[r²SCAN] diamond-cubic germanium, phosphorus–phosphorus complex (P_Ge–P_Ge), most stable configuration of each charge state: lowest eigenvalue of the elastic dipole tensor in charge state 0 (positive for lattice expansion) = -6.4 eV, intermediate eigenvalue of the elastic dipole tensor in charge state 0 (positive for lattice expansion) = -6.4 eV, highest principal component of the elastic dipole tensor, P_max (charge state 0, positive for expansion of the host) = 12.5 eV